According to r²SCAN, LaSnO (P4/nmm, no. 129) has a resistivity ρ at 300 K of 45 uOhm cm.